First-principles data

r2SCAN run on amorphous In-Ga-Zn oxide (In:Ga:Zn = 3:1:1), In atom (neighbours O at 2.05, 2.06, 2.11, 2.14 and 2.60 Å; nearest metal Ga at 3.09 Å; 2.29 Å from the defect) at an O vacancy with one H 2.9 Å away (charge 0; as H on metal; the missing O was bonded to 2 In, 1 Ga and 1 Zn; the metals nearest to the vacant site are Ga at 1.6 Å, In at 2.2 Å, In at 2.3 Å, Zn at 2.4 Å and Ga at 3.2 Å) (remark: a learned potential made the glass; the structure isn't a minimum in HSE06; it may ionize in a larger cell; this form is never the stable one in HSE06) finished: integrated s spin density within the atom's PAW sphere = 0.002 electrons, np↑ − np↓ within the atomic PAW sphere = 0.000 electrons, atomic d spin population ρd within the PAW radius = 0.003 electrons
r2SCAN run on amorphous InGaZnO_x (In/Ga/Zn molar ratio 3/2/1), In atom (neighbours O at 2.06, 2.06, 2.14, 2.25 and 2.26 Å; nearest metal Ga at 2.89 Å; 2.01 Å from the defect) at an O vacancy with one H 3.4 Å away (charge 0; as H on metal; the missing O was bonded to 2 In and 2 Ga; the metals nearest to the vacant site are Ga at 1.9 Å, In at 2.0 Å, Zn at 2.2 Å, Ga at 2.9 Å and Zn at 3.7 Å) (remark: a learned potential made the glass; this form is never the stable one in HSE06) finished: integrated s spin density within the atom's PAW sphere = 0.012 electrons, np↑ − np↓ within the atomic PAW sphere = 0.012 electrons, atomic d spin population ρd within the PAW radius = 0.009 electrons
HSE06 on r²SCAN geometries run on amorphous InGaZnO_x (In/Ga/Zn molar ratio 4/2/3), O atom (neighbours Zn at 1.91 Å (which has 4 O), Zn at 1.97 Å (4 O), In at 2.15 Å (5 O), In at 2.36 Å (6 O); 2.5 Å from the defect) at an O vacancy with one H 3.5 Å away (charge 0; as H on metal; the missing O was bonded to 1 In, 1 Ga and 2 Zn; the metals nearest to the vacant site are In at 1.7 Å, In at 2.2 Å, In at 2.3 Å, Zn at 2.9 Å and Ga at 3.4 Å) (remark: a learned potential made the glass; this form is never the stable one in HSE06) finished: integrated s spin density within the atom's PAW sphere = 0.003 electrons, np↑ − np↓ within the atomic PAW sphere = 0.038 electrons
r2SCAN run on amorphous InGaZnO_x (In/Ga/Zn molar ratio 1/3/6), O atom (neighbours Zn at 2.03 Å (which has 4 O), Zn at 2.03 Å (4 O), In at 2.14 Å (5 O), In at 2.19 Å (4 O); 3.0 Å from the defect) at an O vacancy holding one H (charge 0; as H on metal; the missing O was bonded to 3 In and 1 Zn; nearest metals Zn at 2.3 Å, In at 2.3 Å, In at 2.3 Å, In at 2.6 Å and In at 3.0 Å) (remark: a learned potential made the glass; it may ionize in a larger cell; this form is never the stable one in HSE06) finished: integrated s spin density within the atom's PAW sphere = 0.018 electrons, np↑ − np↓ within the atomic PAW sphere = 0.043 electrons
LAK on r²SCAN geometries run on a-In-Zn-O (cation ratio In:Zn = 1:3), In atom (neighbours O at 2.07, 2.09, 2.18 and 2.21 Å; nearest metal Zn at 2.99 Å; 2.61 Å from the defect) at an O vacancy holding one H (charge 0; as H on metal; the missing O was bonded to 2 In and 2 Zn; nearest metals In at 2.0 Å, Zn at 2.1 Å, Zn at 2.3 Å, In at 2.6 Å and Zn at 2.7 Å) (remark: a learned potential made the glass; it may ionize in a larger cell; this form is never the stable one in HSE06) finished: integrated s spin density within the atom's PAW sphere = 0.034 electrons, np↑ − np↓ within the atomic PAW sphere = 0.039 electrons, atomic d spin population ρd within the PAW radius = 0.013 electrons
HSE06 on r²SCAN geometries run on a-Ga-Zn-O (cation ratio Ga:Zn = 1:1), Ga atom (neighbours O at 1.84, 1.84, 1.85 and 1.85 Å; nearest metal Zn at 2.89 Å; 4.41 Å from the defect) at an O vacancy holding one H (charge 0; as H on metal; the missing O was bonded to 1 Ga and 3 Zn; nearest metals Zn at 1.7 Å, Zn at 2.0 Å, Ga at 2.2 Å, Zn at 2.7 Å and Zn at 3.0 Å) (remark: a learned potential made the glass; it may ionize in a larger cell; this form is never the stable one in HSE06) finished: integrated s spin density within the atom's PAW sphere = 0.003 electrons, np↑ − np↓ within the atomic PAW sphere = 0.002 electrons, atomic d spin population ρd within the PAW radius = 0.001 electrons
HSE06 on r²SCAN geometries run on amorphous Ga-Zn oxide (Ga:Zn = 5:1), Ga atom (neighbours O at 1.80, 1.83, 1.85 and 1.86 Å; nearest metal Ga at 3.12 Å; 4.22 Å from the defect) at an O vacancy holding one H (charge 0; as H on metal; the missing O was bonded to 3 Ga and 1 Zn; nearest metals Ga at 1.6 Å, Ga at 1.9 Å, Ga at 2.0 Å, Zn at 2.6 Å and Ga at 3.5 Å) (remark: a learned potential made the glass; this form is never the stable one in HSE06) finished: integrated s spin density within the atom's PAW sphere = 0.005 electrons, np↑ − np↓ within the atomic PAW sphere = 0.004 electrons, atomic d spin population ρd within the PAW radius = 0.001 electrons
r2SCAN run on a-In-Zn-O (cation ratio In:Zn = 2:1), H atom (neighbours In at 1.82 Å (which has 4 O), In at 2.01 Å (5 O); nearest O at 2.74 and 2.82 Å) at an O vacancy holding one H (charge 0; as H on metal; the missing O was bonded to 3 In; nearest metals In at 2.1 Å, In at 2.2 Å, In at 2.8 Å, In at 2.9 Å and In at 3.5 Å) (remark: a learned potential made the glass; the structure isn't a minimum in HSE06; this form is never the stable one in HSE06) finished: integrated s spin density within the atom's PAW sphere = 0.008 electrons
HSE06 on r²SCAN geometries run on am-InGaZnO4, O atom (neighbours Ga at 2.01 Å (which has 5 O), Ga at 2.02 Å (6 O), In at 2.15 Å (6 O), Zn at 2.18 Å (4 O); 2.83 Å from the defect) at an O vacancy holding one H (charge 0; as H on metal; the missing O was bonded to 1 In, 1 Ga and 1 Zn; nearest metals Ga at 1.9 Å, Zn at 1.9 Å, In at 2.5 Å, Ga at 2.6 Å and In at 2.9 Å) (remark: a learned potential made the glass; it may ionize in a larger cell; this form is never the stable one in HSE06) finished: integrated s spin density within the atom's PAW sphere = 0.007 electrons, np↑ − np↓ within the atomic PAW sphere = 0.050 electrons
HSE06 on r²SCAN geometries run on am-Ga2O3, Ga atom (neighbours O at 1.86, 1.88, 1.91, 2.02 and 2.06 Å; nearest metal Ga at 2.90 Å; 4.49 Å from the defect) at an O vacancy with one H 2.9 Å away (charge 0; as H on metal; the missing O was bonded to 3 Ga; the metals nearest to the vacant site are Ga at 1.4 Å, Ga at 1.8 Å, Ga at 2.6 Å, Ga at 3.4 Å and Ga at 3.5 Å) (remark: a learned potential made the glass; this form is never the stable one in HSE06) finished: integrated s spin density within the atom's PAW sphere = 0.002 electrons, np↑ − np↓ within the atomic PAW sphere = 0.003 electrons, atomic d spin population ρd within the PAW radius = 0.002 electrons
HSE06 on r²SCAN geometries run on amorphous InGaZnO_x (In/Ga/Zn molar ratio 2/1/2), O atom (neighbours Zn at 1.91 Å (which has 3 O), In at 2.23 Å (6 O), In at 2.24 Å (6 O); 2.44 Å from the defect) at an O vacancy with one H 3.3 Å away (charge 0; as H on metal; the missing O was bonded to 1 In, 1 Ga and 1 Zn; the metals nearest to the vacant site are In at 1.7 Å, Zn at 2.1 Å, In at 2.2 Å, Ga at 3.4 Å and In at 3.5 Å) (remark: a learned potential made the glass; this form is never the stable one in HSE06) finished: integrated s spin density within the atom's PAW sphere = 0.003 electrons, np↑ − np↓ within the atomic PAW sphere = 0.043 electrons
HSE06 on r²SCAN geometries run on a-In-Ga-O (cation ratio In:Ga = 1:5), In atom (neighbours O at 2.05, 2.06, 2.08, 2.12 and 2.57 Å; nearest metal In at 3.04 Å; 2.8 Å from the defect) at an O vacancy with one H 2.8 Å away (charge 0; as H on metal; the missing O was bonded to 1 In and 2 Ga; the metals nearest to the vacant site are Ga at 2.1 Å, In at 2.2 Å, Ga at 2.6 Å, In at 2.8 Å and Ga at 3.2 Å) (remark: a learned potential made the glass; this form is never the stable one in HSE06) finished: integrated s spin density within the atom's PAW sphere = 0.022 electrons, np↑ − np↓ within the atomic PAW sphere = 0.014 electrons, atomic d spin population ρd within the PAW radius = 0.010 electrons
HSE06 on r²SCAN geometries run on amorphous Ga-Zn oxide (Ga:Zn = 1:2), Zn atom (neighbours O at 1.88, 1.90 and 1.92 Å; nearest metal Ga at 3.08 Å; 2.07 Å from the defect) at an O vacancy with one H 2.1 Å away (charge 0; as H on metal; the missing O was bonded to 1 Ga and 3 Zn; the metals nearest to the vacant site are Ga at 1.7 Å, Zn at 2.1 Å, Zn at 2.4 Å, Zn at 2.4 Å and Zn at 3.3 Å) (remark: a learned potential made the glass; it may ionize in a larger cell; this form is never the stable one in HSE06) finished: integrated s spin density within the atom's PAW sphere = 0.003 electrons, np↑ − np↓ within the atomic PAW sphere = 0.006 electrons, atomic d spin population ρd within the PAW radius = 0.010 electrons
HSE06 on r²SCAN geometries run on amorphous In-Zn oxide (In:Zn = 5:1), In atom (neighbours O at 2.04, 2.11, 2.15, 2.19 and 2.55 Å; nearest metal In at 3.21 Å; 2.26 Å from the defect) at an O vacancy with one H 2.6 Å away (charge 0; as H on metal; the missing O was bonded to 3 In; the metals nearest to the vacant site are In at 2.0 Å, In at 2.1 Å, In at 2.3 Å, Zn at 3.3 Å and Zn at 3.3 Å) (remark: a learned potential made the glass; it may ionize in a larger cell; this form is never the stable one in HSE06) finished: integrated s spin density within the atom's PAW sphere = 0.015 electrons, np↑ − np↓ within the atomic PAW sphere = 0.005 electrons, atomic d spin population ρd within the PAW radius = 0.004 electrons